DFT results

With LAK on r²SCAN geometries, we obtain for an H atom (neighbours Zn at 1.71 Å (which has 3 O), Zn at 1.72 Å (2 O); nearest O at 2.68 and 2.86 Å) at an O vacancy holding two H (charge 0; as two H on metals; the missing O was bonded to 1 Ga and 3 Zn; nearest metals Zn at 1.6 Å, Ga at 1.9 Å, Zn at 1.9 Å, Zn at 3.0 Å and Zn at 3.2 Å) in amorphous Ga-Zn-O with Ga:Zn = 1:2 (remark: such values missed their lab check, which had only other elements; a learned potential made the glass) a quadrupole coupling C_Q of ²H of 0.043 MHz and a field-gradient asymmetry η of 0.76.
Calculations on an H atom (neighbours In at 1.85 Å (which has 4 O), In at 2.09 Å (5 O); nearest O at 2.79 and 2.82 Å) at interstitial H (charge -1; as H on metal; nearest metals In at 1.9 Å, In at 2.1 Å, In at 2.9 Å, In at 3.0 Å and Zn at 3.4 Å) in amorphous In-Ga-Zn oxide (In:Ga:Zn = 4:1:1) with LAK on r²SCAN geometries (remark: such values missed their lab check, which had only other elements; a learned potential made the glass; usually not the lowest form at this charge) yield a quadrupole coupling C_Q of ²H of 0.061 MHz and a field-gradient asymmetry η of 0.12.
With HSE06 on r²SCAN geometries, we obtain for an H atom (neighbours Ga at 1.78 Å (which has 3 O), Zn at 1.88 Å (3 O), Zn at 1.95 Å (3 O); nearest O at 2.68 and 2.73 Å) at an O vacancy holding one H (charge -1; as H on metal; the missing O was bonded to 1 Ga and 3 Zn; nearest metals Ga at 1.8 Å, Zn at 1.9 Å, Zn at 2.2 Å, Zn at 2.6 Å and Zn at 3.3 Å) in amorphous In-Ga-Zn oxide (In:Ga:Zn = 1:3:6) (remark: such values missed their lab check, which had only other elements; a learned potential made the glass; metals trap two of the electrons, and in HSE06 such forms are almost never as stable as charge +1; the sign means little, as η is near 1) a quadrupole coupling C_Q of ²H of -0.030 MHz and a field-gradient asymmetry η of 0.90.
With r2SCAN meta-GGA, we obtain for an H atom (neighbours Zn at 1.57 Å (which has 2 O), In at 2.26 Å (5 O); nearest O at 2.68 and 2.80 Å) at an O vacancy holding two H (charge 0; as two H on metals; the missing O was bonded to 1 In, 1 Ga and 1 Zn; nearest metals Ga at 1.7 Å, Zn at 1.8 Å, In at 2.7 Å, Zn at 2.8 Å and In at 3.5 Å) in a-InGaZnO4 at a low density of 5.24 g/cm³ (remark: such values missed their lab check, which had only other elements; a learned potential made the glass) a quadrupole coupling C_Q of ²H of 0.075 MHz and a field-gradient asymmetry η of 0.09.
With r2SCAN meta-GGA, we obtain for an H atom (of a hydroxyl; nearest O at 0.971 and 1.96 Å; its O has In at 2.20 Å (which has 5 O), In at 2.22 Å (6 O), In at 2.25 Å (5 O)) at interstitial H (charge -1; as a hydroxyl; nearest metals In at 2.4 Å, In at 2.5 Å, In at 2.5 Å, In at 2.6 Å and In at 3.1 Å) in amorphous In-Ga-Zn oxide (In:Ga:Zn = 10:1:1) (remark: such values missed their lab check, which had only other elements; a learned potential made the glass; it may ionize in a larger cell; metals trap two of the electrons, and in HSE06 such forms are almost never as stable as charge +1; includes a lasting rearrangement of the glass) a quadrupole coupling C_Q of ²H of 0.276 MHz and a field-gradient asymmetry η of 0.04.
Calculations on an H atom (of a hydroxyl; nearest O at 1.019 and 1.58 Å; its O has Ga at 1.87 Å (which has 4 O), In at 2.07 Å (6 O)) at interstitial H (charge +1; as a hydroxyl; nearest metals Ga at 2.4 Å, In at 2.6 Å, In at 2.9 Å, In at 2.9 Å and In at 3.1 Å) in amorphous 3:2:1 indium-gallium-zinc oxide with r2SCAN meta-GGA (remark: such values missed their lab check, which had only other elements; a learned potential made the glass; includes a lasting rearrangement of the glass) yield a quadrupole coupling C_Q of ²H of 0.152 MHz and a field-gradient asymmetry η of 0.12.
Calculations on an H atom (neighbours Zn at 1.61 Å (which has 3 O), Zn at 1.92 Å (4 O); nearest O at 2.67 and 2.70 Å) at interstitial H (charge -1; as H on metal; nearest metals Zn at 1.6 Å, Zn at 1.9 Å, In at 2.7 Å, Zn at 2.9 Å and Zn at 2.9 Å) in amorphous In-Zn-O with In:Zn = 1:3 with r2SCAN meta-GGA (remark: such values missed their lab check, which had only other elements; a learned potential made the glass; usually not the lowest form at this charge; includes a lasting rearrangement of the glass) yield a quadrupole coupling C_Q of ²H of 0.050 MHz and a field-gradient asymmetry η of 0.45.
Calculations on an H atom (of a hydroxyl; nearest O at 1.002 and 1.56 Å; its O has Zn at 1.89 Å (which has 4 O), Zn at 1.94 Å (4 O), In at 2.29 Å (6 O)) at interstitial H (charge -1; as a hydroxyl; nearest metals Zn at 2.6 Å, Zn at 2.6 Å, Ga at 2.6 Å, Ga at 2.6 Å and In at 2.9 Å) in amorphous 1:1:2 indium-gallium-zinc oxide with LAK on r²SCAN geometries (remark: such values missed their lab check, which had only other elements; a learned potential made the glass; metals trap two of the electrons, and in HSE06 such forms are almost never as stable as charge +1; includes a lasting rearrangement of the glass) yield a quadrupole coupling C_Q of ²H of 0.180 MHz and a field-gradient asymmetry η of 0.05.
Calculations on an H atom (neighbours Zn at 1.65 Å (which has 3 O), Zn at 1.89 Å (4 O); nearest O at 2.54 and 2.69 Å) at interstitial H (charge -1; as H on metal; nearest metals Zn at 1.7 Å, Zn at 1.9 Å, Ga at 2.4 Å, Ga at 3.2 Å and Zn at 3.3 Å) in amorphous Ga-Zn oxide (Ga:Zn = 1:1) with LAK on r²SCAN geometries (remark: such values missed their lab check, which had only other elements; a learned potential made the glass; usually not the lowest form at this charge) yield a quadrupole coupling C_Q of ²H of 0.047 MHz and a field-gradient asymmetry η of 0.46.
Calculations on an H atom (neighbours In at 1.94 Å (which has 4 O), In at 2.02 Å (4 O), In at 2.15 Å (5 O); nearest O at 2.46 and 2.76 Å) at an O vacancy holding two H (charge 0; as two H on metals; the missing O was bonded to 4 In; nearest metals In at 1.9 Å, In at 2.2 Å, In at 2.4 Å, In at 2.4 Å and Ga at 3.4 Å) in amorphous 3:1:2 indium-gallium-zinc oxide with HSE06 on r²SCAN geometries (remark: such values missed their lab check, which had only other elements; a learned potential made the glass) yield a quadrupole coupling C_Q of ²H of 0.043 MHz and a field-gradient asymmetry η of 0.74.
Calculations on an H atom (of a hydroxyl; nearest O at 1.007 and 1.71 Å; its O has In at 2.18 Å (which has 5 O), In at 2.25 Å (5 O), In at 2.29 Å (6 O)) at interstitial H (charge +1; as a hydroxyl; nearest metals In at 2.5 Å, In at 2.7 Å, In at 2.7 Å, Ga at 2.8 Å and Ga at 2.9 Å) in amorphous In-Ga-O with In:Ga = 3:1 with r2SCAN meta-GGA (remark: such values missed their lab check, which had only other elements; a learned potential made the glass; includes a lasting rearrangement of the glass) yield a quadrupole coupling C_Q of ²H of 0.180 MHz and a field-gradient asymmetry η of 0.02.
Calculations on an H atom (neighbours Ga at 1.56 Å (which has 3 O), Ga at 2.08 Å (4 O); nearest O at 2.39 and 2.51 Å) at an O vacancy holding one H (charge +1; as H on metal; the missing O was bonded to 2 In and 2 Ga; nearest metals In at 2.2 Å, Ga at 2.4 Å, Ga at 2.4 Å, In at 2.8 Å and Ga at 3.4 Å) in amorphous In-Ga-O with In:Ga = 1:1 with LAK on r²SCAN geometries (remark: such values missed their lab check, which had only other elements; a learned potential made the glass) yield a quadrupole coupling C_Q of ²H of 0.080 MHz and a field-gradient asymmetry η of 0.20.
Calculations on an H atom (of a hydroxyl; nearest O at 0.971 and 1.96 Å; its O has In at 2.08 Å (which has 6 O), In at 2.20 Å (5 O)) at interstitial H (charge +1; as a hydroxyl; nearest metals Ga at 2.4 Å, Zn at 2.5 Å, In at 2.5 Å, Zn at 2.7 Å and In at 2.7 Å) in amorphous 4:2:3 indium-gallium-zinc oxide with r2SCAN meta-GGA (remark: such values missed their lab check, which had only other elements; a learned potential made the glass) yield a quadrupole coupling C_Q of ²H of 0.271 MHz and a field-gradient asymmetry η of 0.07.
Calculations on an H atom (of a hydroxyl; nearest O at 0.997 and 1.62 Å; its O has Ga at 1.84 Å (which has 4 O), In at 2.17 Å (6 O)) at interstitial H (charge +1; as a hydroxyl; nearest metals Zn at 2.4 Å, Ga at 2.4 Å, In at 2.7 Å, Zn at 3.1 Å and In at 3.1 Å) in amorphous 1:3:2 indium-gallium-zinc oxide with HSE06 on r²SCAN geometries (remark: such values missed their lab check, which had only other elements; a learned potential made the glass) yield a quadrupole coupling C_Q of ²H of 0.196 MHz and a field-gradient asymmetry η of 0.05.
Calculations on an H atom (neighbours Zn at 1.70 Å (which has 3 O), Zn at 1.76 Å (3 O); nearest O at 2.80 and 2.83 Å) at interstitial H (charge -1; as H on metal; nearest metals Zn at 1.7 Å, Zn at 1.8 Å, Zn at 2.6 Å, Zn at 3.3 Å and Zn at 3.3 Å) in amorphous Ga-Zn-O with Ga:Zn = 1:5 with HSE06 on r²SCAN geometries (remark: such values missed their lab check, which had only other elements; a learned potential made the glass; usually not the lowest form at this charge) yield a quadrupole coupling C_Q of ²H of 0.070 MHz and a field-gradient asymmetry η of 0.10.
With r2SCAN meta-GGA, we obtain for an H atom (neighbours Ga at 1.79 Å (which has 4 O), Ga at 1.79 Å (4 O); nearest O at 2.49 and 2.50 Å) at an O vacancy holding one H (charge +1; as H on metal; the missing O was bonded to 3 Ga; nearest metals Ga at 1.8 Å, Ga at 2.0 Å, Ga at 2.3 Å, Zn at 3.2 Å and Ga at 3.3 Å) in amorphous Ga-Zn-O with Ga:Zn = 2:1 (remark: such values missed their lab check, which had only other elements; a learned potential made the glass) a quadrupole coupling C_Q of ²H of 0.053 MHz and a field-gradient asymmetry η of 0.28.
With LAK on r²SCAN geometries, we obtain for an H atom (neighbours Ga at 1.59 Å (which has 4 O), Ga at 2.15 Å (3 O); nearest O at 2.46 and 2.61 Å) at an O vacancy holding one H (charge -1; as H on metal; the missing O was bonded to 3 Ga; nearest metals Ga at 1.5 Å, Ga at 1.7 Å, Ga at 1.9 Å, Ga at 3.3 Å and Ga at 3.5 Å) in amorphous Ga-Zn oxide (Ga:Zn = 5:1) (remark: such values missed their lab check, which had only other elements; a learned potential made the glass; metals trap two of the electrons, and in HSE06 such forms are almost never as stable as charge +1) a quadrupole coupling C_Q of ²H of 0.069 MHz and a field-gradient asymmetry η of 0.13.
With r2SCAN meta-GGA, we obtain for an H atom (of a hydroxyl; nearest O at 0.972 and 2.46 Å; its O has In at 2.21 Å (which has 5 O), In at 2.22 Å (5 O), In at 2.28 Å (5 O)) at an O vacancy holding two H (charge +2; as one H on metal and a hydroxyl; the missing O was bonded to 4 In; nearest metals In at 2.1 Å, In at 2.5 Å, In at 2.8 Å, In at 2.9 Å and In at 3.5 Å) in glassy In2O3 (remark: such values missed their lab check, which had only other elements; a learned potential made the glass) a quadrupole coupling C_Q of ²H of 0.283 MHz and a field-gradient asymmetry η of 0.01.
Calculations on an H atom (of a hydroxyl; nearest O at 0.991 and 1.75 Å; its O has In at 2.17 Å (which has 5 O), In at 2.23 Å (6 O)) at interstitial H (charge -1; as a hydroxyl; nearest metals In at 2.6 Å, In at 2.8 Å, Ga at 2.9 Å, Ga at 3.0 Å and Ga at 3.4 Å) in amorphous In-Ga-O with In:Ga = 1:2 with HSE06 on r²SCAN geometries (remark: such values missed their lab check, which had only other elements; a learned potential made the glass; metals trap two of the electrons, and in HSE06 such forms are almost never as stable as charge +1) yield a quadrupole coupling C_Q of ²H of 0.220 MHz and a field-gradient asymmetry η of 0.06.
Calculations on an H atom (of a hydroxyl; nearest O at 1.017 and 1.59 Å; its O has Zn at 1.91 Å (which has 4 O), Zn at 2.03 Å (4 O), In at 2.28 Å (6 O)) at interstitial H (charge -1; as a hydroxyl; nearest metals Zn at 2.4 Å, In at 2.5 Å, Zn at 2.7 Å, Zn at 2.7 Å and In at 2.9 Å) in amorphous 2:1:2 indium-gallium-zinc oxide with LAK on r²SCAN geometries (remark: such values missed their lab check, which had only other elements; a learned potential made the glass; metals trap two of the electrons, and in HSE06 such forms are almost never as stable as charge +1; includes a lasting rearrangement of the glass) yield a quadrupole coupling C_Q of ²H of 0.156 MHz and a field-gradient asymmetry η of 0.13.
With HSE06 on r²SCAN geometries, we obtain for an H atom (neighbours Zn at 1.65 Å (which has 3 O), Zn at 1.81 Å (3 O); nearest O at 2.72 and 2.75 Å) at an O vacancy holding one H (charge +1; as H on metal; the missing O was bonded to 2 In and 2 Zn; nearest metals Zn at 1.8 Å, Zn at 2.0 Å, In at 2.3 Å, In at 2.6 Å and Ga at 3.4 Å) in amorphous 2:1:1 indium-gallium-zinc oxide (remark: such values missed their lab check, which had only other elements; a learned potential made the glass; the sign means little, as η is near 1) a quadrupole coupling C_Q of ²H of 0.041 MHz and a field-gradient asymmetry η of 0.97.
With r2SCAN meta-GGA, we obtain for an H atom (neighbours Zn at 1.72 Å (which has 4 O), In at 1.86 Å (4 O); nearest O at 2.73 and 2.84 Å) at an O vacancy holding two H (charge +2; as one H on metal and a hydroxyl; the missing O was bonded to 2 In and 2 Zn; nearest metals In at 2.0 Å, Zn at 2.1 Å, In at 2.7 Å, Zn at 3.3 Å and Zn at 3.4 Å) in amorphous In-Zn-O with In:Zn = 2:1 (remark: such values missed their lab check, which had only other elements; a learned potential made the glass) a quadrupole coupling C_Q of ²H of 0.067 MHz and a field-gradient asymmetry η of 0.14.
With LAK on r²SCAN geometries, we obtain for an H atom (neighbours Ga at 1.63 Å (which has 4 O), Zn at 1.70 Å (3 O); nearest O at 2.51 and 2.57 Å) at an O vacancy holding two H (charge 0; as two H on metals; the missing O was bonded to 1 In and 2 Ga; nearest metals Ga at 1.8 Å, In at 2.1 Å, Ga at 2.5 Å, Zn at 3.3 Å and Ga at 3.4 Å) in amorphous In-Ga-Zn oxide (In:Ga:Zn = 2:3:1) (remark: such values missed their lab check, which had only other elements; a learned potential made the glass) a quadrupole coupling C_Q of ²H of 0.093 MHz and a field-gradient asymmetry η of 0.09.
Calculations on an H atom (of a hydroxyl; nearest O at 0.971 and 2.27 Å; its O has In at 2.24 Å (which has 5 O), In at 2.31 Å (5 O), In at 2.52 Å (6 O)) at interstitial H (charge -1; as a hydroxyl; nearest metals In at 2.7 Å, In at 2.7 Å, In at 2.9 Å, In at 3.1 Å and Zn at 3.1 Å) in amorphous In-Zn oxide (In:Zn = 1:1) with HSE06 on r²SCAN geometries (remark: such values missed their lab check, which had only other elements; a learned potential made the glass; it may ionize in a larger cell; metals trap two of the electrons, and in HSE06 such forms are almost never as stable as charge +1; includes a lasting rearrangement of the glass) yield a quadrupole coupling C_Q of ²H of 0.290 MHz and a field-gradient asymmetry η of 0.04.